First-principles data

r2SCAN+rVV10 run on clean amorphous Al₂O₃, reaction Ru(tmm)(CO)3 → RuC7H6O3* (in which its C bonds to the surface's O; Ru(tmm)(CO)3 = tricarbonyl(trimethylenemethane)ruthenium), 1.11 nm² cell (remark: one patch of a glass that a learned potential made) finished: dTS(C–O) of the bond formed in the reaction = 1.89 Å, lower limit of the transition-state imaginary frequency = 95 cm-1